Calculated properties

| formula | case | method | remark | result |
|---|---|---|---|---|
| NHNH adsorbed on the W (110) facet | - | optB88-vdW//rev-vdW-DF2 | the same calculation in rev-vdW-DF2 missed its lab check on binding energies | Gibbs free energy change on adsorption (harmonic) at 200 °C and 10 Pa -2.48 eV; Gibbs free energy change on adsorption (harmonic) at 300 °C and 10 Pa -2.22 eV; Gibbs free energy change on adsorption (harmonic) at 400 °C and 10 Pa -1.96 eV |
| additional F atom in a-Ti35Si22N43 | in one cell, at the most stable site, with nearby atoms Ti 2.01, Ti 2.02, Si 2.32 Å away, without zero-point energy | r2SCAN | not checked against measurements; the glass itself settled at a site, which makes this unsure; a learned potential made the glass | dissolution energy per atom from gaseous F2 at the most stable site -4.22 eV |
| P63mc phase of ZnO incorporating 2.6×10²¹ Sn atoms per cm³ in place of 6.25% of its Zn atoms | periodically repeated neutral dopants, lattice constants fixed at the undoped r2SCAN values, no SOC | TASK on r2SCAN geometries | not checked against measurements; one dopant per cell can't show mixed charge states | number of free charge carriers in the host bands per impurity atom 0.00 |
| cubic In2O3 (space group Ia-3) in which Sn replaces 1.56% of the In atoms (4.8×10²⁰ cm⁻³) | ordered array of neutral impurities, 6 nearest-neighbor O, pure host's r2SCAN lattice, local symmetry -3, spin-orbit coupling neglected | r2SCAN | not checked against measurements; another form is close in energy, and other methods may prefer it | E_F − E_CBM 0.844 eV |